{"compound": "amorphous form of InGaZnO4", "system": "Zn atom (bonded to 4 O; 2.41 Å from the defect) at an O vacancy holding one H (charge +1; as H on metal; the missing O was bonded to 1 In, 1 Ga and 1 Zn; nearest metals In at 1.9 Å, Ga at 2.3 Å, Zn at 2.4 Å, In at 2.8 Å and In at 3.4 Å)", "method": "HSE06 on r2SCAN geometries", "remark": "such values missed their lab check; a learned potential made the glass", "quadrupole coupling C_Q of ⁶⁷Zn [MHz]": 34.7}
{"compound": "amorphous gallium zinc oxide with an atomic Ga:Zn ratio of 2:1", "system": "Zn atom (bonded to 5 O at 1.92 to 2.49 Å), defect-free, quenched sample 2", "method": "LAK on r2SCAN geometries", "remark": "such values missed their lab check; a learned potential made the glass", "quadrupole coupling C_Q of ⁶⁷Zn [MHz]": 20.8}
{"compound": "amorphous indium zinc oxide with an atomic In:Zn ratio of 1:3", "system": "Zn atom (bonded to 4 O; 2.38 Å from the defect) at interstitial H (charge +1; as a hydroxyl; nearest metals Zn at 2.4 Å, Zn at 2.5 Å, Zn at 2.6 Å, In at 2.7 Å and Zn at 2.8 Å)", "method": "DFT-r2SCAN", "remark": "such values missed their lab check; a learned potential made the glass; includes a lasting rearrangement of the glass", "quadrupole coupling C_Q of ⁶⁷Zn [MHz]": 16.8, "field-gradient asymmetry η": 0.41}
{"compound": "In-Ga-Zn oxide (amorphous, 1:3:6 metal atomic ratio)", "system": "Zn atom (bonded to 4 O; 2.69 Å from the defect) at interstitial H (charge +1; as a hydroxyl; nearest metals Zn at 2.4 Å, Zn at 2.5 Å, Zn at 2.7 Å, Ga at 2.9 Å and In at 2.9 Å)", "method": "LAK on r2SCAN geometries", "remark": "such values missed their lab check; a learned potential made the glass; the sign means little, as η is near 1", "quadrupole coupling C_Q of ⁶⁷Zn [MHz]": 13.0}
{"compound": "In-Ga-Zn oxide (amorphous, 1:1:4 metal atomic ratio)", "system": "Zn atom (bonded to 4 O; 3.03 Å from the defect) (the higher in coupling of 2 such) at interstitial H (charge -1; as H on metal; nearest metals Ga at 1.6 Å, Zn at 2.6 Å, Zn at 2.9 Å, Zn at 3.0 Å and Zn at 3.0 Å)", "method": "LAK on r2SCAN geometries", "remark": "such values missed their lab check; a learned potential made the glass; usually not the lowest form at this charge", "quadrupole coupling C_Q of ⁶⁷Zn [MHz]": 13.7}
{"compound": "amorphous In-Ga-Zn oxide (In:Ga:Zn = 1:1:2)", "system": "Zn atom (bonded to 3 O; to 4 O without the defect; 1.66 Å from the defect) at an O vacancy (charge 0; the missing O was bonded to 2 In and 2 Zn; nearest metals Zn at 1.7 Å, In at 1.7 Å, In at 2.3 Å, Zn at 3.0 Å and Ga at 3.5 Å)", "method": "DFT-r2SCAN", "remark": "such values missed their lab check; a learned potential made the glass; the structure isn't a minimum in HSE06", "quadrupole coupling C_Q of ⁶⁷Zn [MHz]": 8.1, "field-gradient asymmetry η": 0.58}